Computed values

| Compound | Space group | Case | Method | Result |
|---|---|---|---|---|
| CaRu₂BGe₂ | P4/mmm, tetragonal | neutral B-site vacancy (V(B)), supercell size: 24 atoms | DFT-PBEsol | electronic DOS in a window of about ±0.4 eV centered on the Fermi energy 0.354 states/eV per atom |
| Mn3Co | I4/mmm | - | BEEF-vdW | electronic DOS in a window of about ±0.4 eV centered on the Fermi energy 1.471 states/eV per atom; spin polarization around the Fermi energy 4.53 %; largest atomic spin magnetic moment 0.309 Bohr magnetons |
| hafnium triselenide (HfSe₃) | P2₁/m, monoclinic | substitutional Ru on the Hf site (Ru(Hf)), on 1 of 8 sublattice sites | rVV10 | electronic DOS in a window of about ±0.4 eV centered on the Fermi energy 0.234 states/eV per atom |
| TiNb₆Ga | Amm2, orthorhombic | - | SOGGA | electronic DOS in a window of about ±0.4 eV centered on the Fermi energy 1.053 states/eV per atom |